{"formula": "Sc4AlB4N3", "sg": "R-3m", "xc": "GGA-PBEsol", "net magnetic moment [μB/atom]": 0.00}
{"formula": "SrCa3Al4Si4", "sg": "P-6m2", "xc": "r2SCAN meta-GGA", "net magnetic moment [μB/atom]": 0.00}